Simulation summary

Compound & Space group & Method & Bulk modulus [GPa] \\
\hline
Nb$_4$TaC$_5$ & No. 38 & PET-MAD-S 1.6 (machine-learned potential) & 231 \\
ScSbTe$_3$ & No. 10 & PBE+D3(BJ) & 34 \\